First-principles data

Within r2SCAN+D4, tellurium(IV) oxide (TeO2) (space group P-421m, #113) is found to have a crystallographic density Dx of 5.17 g cm⁻³ and a ΔE vs. competing phases of 19 meV/atom. When TeO2 (paratellurite, P41212) is measured, the density is 5.9 g/cm³ (single crystal, 293 K).

Within r2SCAN+rVV10, B2 potassium iodide is found to have a crystallographic density Dx of 3.62 g cm⁻³, a ΔE vs. competing phases of 41 meV/atom and an E_coh per atom of 2.84 eV atom⁻¹. When KI (Fm-3m) is measured, the cohesive energy is 527 kJ/mol (heats of formation). When KI (cubic, Fm-3m) is measured, the density is 3.13 g/cm³ (specific gravity).

Mg4Ni3O8 (space group I4/mmm, #139) was studied in r2SCAN, where its crystallographic density Dx equals 4.67 g cm⁻³, its ΔE vs. competing phases equals -14 meV/atom and its E_coh per atom equals 5.04 eV atom⁻¹.

Cr3Sb2AsO12 (space group Cmmm, #65) was studied in r2SCAN+U, where its crystallographic density Dx equals 5.91 g cm⁻³ and its ΔE vs. competing phases equals 33 meV/atom.

half-Heusler MgNiSb (space group F-43m, #216) was studied in PBEsol, where its crystallographic density Dx equals 6.27 g cm⁻³ and its total DOS at the Fermi energy equals 0.48 per eV per atom.

Within r2SCAN, wurtz-kesterite Li2ZnSnS4 is found to have a crystallographic density Dx of 3.16 g cm⁻³, a ΔE vs. competing phases of -18 meV/atom and an E_coh per atom of 3.52 eV atom⁻¹. Experimentally, Li2ZnSnS4 (phase not stated) has a density of 3.173 g/cm³ (calculated from X-ray cell).

Within r2SCAN+rVV10, PaUO4Cl2 (space group Cm, #8) is found to have a crystallographic density Dx of 6.49 g cm⁻³, a ΔE vs. competing phases of 1 meV/atom and an E_coh per atom of 6.61 eV atom⁻¹.

BaHgSiTe4 (space group I222, #23) was studied in r2SCAN, where its crystallographic density Dx equals 5.68 g cm⁻³, its ΔE vs. competing phases equals 1 meV/atom and its E_coh per atom equals 3.04 eV atom⁻¹.

Within r2SCAN+rVV10, Na2GdI5 (space group C2/m) is found to have a crystallographic density Dx of 4.50 g cm⁻³, a ΔE vs. competing phases of 49 meV/atom and an E_coh per atom of 3.21 eV atom⁻¹.

Within r2SCAN+U, CoMnF4 (space group C2/m, #12) is found to have a crystallographic density Dx of 4.30 g cm⁻³ and a ΔE vs. competing phases of 65 meV/atom.

Within PBE, NaSrAs (space group P4/nmm, #129) is found to have a crystallographic density Dx of 3.68 g cm⁻³, a ΔE vs. competing phases of 24 meV/atom and an E_coh per atom of 2.74 eV atom⁻¹.

Within r2SCAN, LaPd2Al3 (space group P6/mmm) is found to have a crystallographic density Dx of 6.45 g cm⁻³, a ΔE vs. competing phases of -39 meV/atom, an E_coh per atom of 4.70 eV atom⁻¹ and a total DOS at the Fermi energy of 0.45 per eV per atom.